cubic SrNiH₃ in #221 by r²SCAN -> density 5.08 g/cm3, energy above the lowest-energy combination of other phases 27 meV/atom, cohesion energy 3.15 eV atom⁻¹, DOS at the Fermi level 0.18 per eV per atom